Computed values

With r2SCAN, we obtain for the (102) face of MgPtIn (#62) an E_vac − EF of 3.92 eV.

With r²SCAN+rVV10, we obtain for the (101) face of InSbSe (#62) a surface energy of 0.48 J m⁻².

Calculations on AgCdAlTe3 (C2221) with HSE06 yield a theoretical energy band gap of 1.81 eV.

Calculations on CaIrZn3 (#63) with r2SCAN yield a net spin moment of 0.00 Bohr magnetons per atom.

With r²SCAN, against HSE06's band edges, we obtain for germanium substituting for arsenic in SbO(AsO4) (#19) a trap depth of the deepest defect level, relative to the nearest band edge of 1.52 eV and a dopant acceptor ionization energy EA − EV of 1.52 eV.

Calculations on the (0001) face of BiPt2Te3 (#164) with r2SCAN yield a ΔE_ads(OH) at the r²SCAN level of 0.43 eV, a ΔE_ads(OOH) at the r²SCAN level of 3.84 eV and a r2SCAN adsorption energy difference (OH minus OOH) of -3.412 eV.

Calculations on TiGa31Sb24As8 (P1) with r²SCAN+rVV10 yield a density ρ of 5.52 g cm⁻³, an E_hull (compound itself excluded from the hull) of 47 meV atom⁻¹ and a cohesive energy (E_coh) of 3.21 eV per atom.

With r²SCAN+rVV10, we obtain for CaHg2Bi (#139) a density ρ of 10.33 g cm⁻³, an E_hull (compound itself excluded from the hull) of 11 meV atom⁻¹, a cohesive energy (E_coh) of 2.03 eV per atom and a density of states at the Fermi level of 0.26 per eV per atom.

With r2SCAN, we obtain for the (010) face of LiCd2InSe4 (#31) a surface energy of 0.35 J m⁻².

With r2SCAN, we obtain for the (11-2) face of Y5Ge2O12 (#12) a H2 adsorption energy ΔE_ads in the molecular state from r2SCAN of -0.12 eV.

With r2SCAN, we obtain for CuInSeS (#24) a net spin moment of 0.00 Bohr magnetons per atom.

With PBE0, we obtain for Sr7Mg16PdO24 (#42) a density ρ of 4.19 g cm⁻³ and an E_hull (compound itself excluded from the hull) of 117 meV atom⁻¹.

With r2SCAN, we obtain for Ho6NiBi2 (#189) a minimum site-exchange energy of two unlike atoms of 1.63 eV.

With r2SCAN, we obtain for CaNdMnTiO6 (Pc) a formation energy from the elements of -3.19 eV per atom.

Calculations on Ca3La2Ag3TiF18 (P1) with r2SCAN (remark: the magnetic order is undecided) yield a largest site-resolved magnetic moment of 0.76 μB, a saturation magnetic polarisation Js of 0.03 T and an energy gain of the FM state over the most stable alternative spin configuration of 0.0 meV per magnetic atom.

Calculations on Sc3InS6 (R3) with r²SCANh yield a mean atomic volume of 21.4 Å^3/atom.

With r2SCAN, we obtain for HfTi7Sn16O32 (#23) a formation energy from the elements of -2.22 eV per atom.

Calculations on the (20-21) face of D019 ZrNi3 (#194) (spin-restricted) with PBEsol yield a surface energy of 2.46 J m⁻².

Calculations on Hf2ZrFe9 (#166) with r2SCAN yield a mean atomic volume of 14.0 Å^3/atom.

With r2SCAN, we obtain for the (14-50) face of Mn4Co3 (#148) (remark: on (14−50), O next to Mn, H to Co and Mn) a dissociative chemisorption energy of H2O with fragments on neighbouring sites at the r²SCAN level of -1.97 eV.

With r2SCAN, we obtain for the (111) face of YAlC (#63) an E_vac − EF of 3.54 eV.

With r2SCAN, we obtain for the (0001) surface of MnIr3 (P63/mmc) a surface energy of 2.33 J m⁻².

With r2SCAN, we obtain for CoAg24Sn7 (#44) a mean atomic volume of 18.5 Å^3/atom.

Calculations on Sc5Zr5Ga6 (#8) with r2SCAN yield a mean atomic volume of 20.7 Å^3/atom.

With r²SCAN+D4, we obtain for the (310) face of As2TeSe6 (#12) a surface energy of 0.12 J m⁻².

Calculations on the (110) surface of Ge3P4 (P-43m) with r2SCAN yield a surface energy of 0.77 J m⁻².

Calculations on the (100) face of ThAu2Al2 (#129) with r2SCAN yield a surface energy of 1.47 J m⁻².

With r2SCAN, we obtain for Sc4GeTe4 (#166) (elements: metals) a minimum site-exchange energy of two unlike atoms of 0.68 eV.

Calculations on RbV3O8 (#11) with r2SCAN yield a mean atomic volume of 13.8 Å^3/atom.

With r2SCAN, we obtain for ZrTaRu2 (P4/mmm) (remark: the magnetic order is undecided) a largest site-resolved magnetic moment of 0.23 μB, a saturation magnetic polarisation Js of 0.07 T, a spin polarization ratio at the Fermi energy (absolute value) of 39 % and an energy gain of the FM state over the most stable alternative spin configuration of 1 meV per magnetic atom.

With r2SCAN, we obtain for MoNi4 (#87) a net spin moment of 0.00 Bohr magnetons per atom.

Calculations on ordered Hf0.75Zr0.25C (#221) with r2SCAN yield a formation energy from the elements of -1.06 eV per atom.